First-principles data

formula  symmetry  case  theory  remark  surface formation energy [J/m2]
BrCa2NaPbSe3(0 2 1)  Pmmm  -  r²SCAN  -  0.39
As2Si2ZnZr2(0 0 1)  P-4m2  -  PBEsol  -  1.07
Ba4Ir3LiN6(2 1 1)  Im-3m  -  r²SCAN  -  0.68
AsP2Ru3Ti3(1 2 1)  Pnma  -  r2SCAN+rVV10  -  2.21
MgTi4O3  R-3m  (0001) surface  r²SCAN  -  1.92
O4Ra2Si(0001)  P-3m1  -  r²SCAN  perhaps lowered by a distortion  0.63
tellurium(IV) oxide(1 1 2)  P4_12_12  -  r²SCAN  perhaps lowered by a distortion  0.50
Al3BCs4O16Ti4(1 1 1)  I-42m  -  r²SCAN  may be polar  1.20
CrNbO6Ti(1 1 0)  P-42_1m  -  r2SCAN+U  -  0.87
Ta2VRe2  I4mm  (110) surface  r²SCAN  -  3.26
Bi4CuIr7Se8SnTe3(11-20)  R3  -  r²SCAN  may be polar  0.95
ThB12  Fm-3m  (210) surface  r²SCAN  -  2.89
HfPt4S6(1 1 -1)  C2/m  -  r2SCAN+D4  -  0.73
AlHf3S6(0 0 1)  C2/m  -  r2SCAN+rVV10  -  0.41
GaMg5Tl2(1 1 1)  I4/mcm  -  r²SCAN  -  0.62
HfHo2N2O2(1 0 1)  Pbam  -  r²SCAN  -  1.39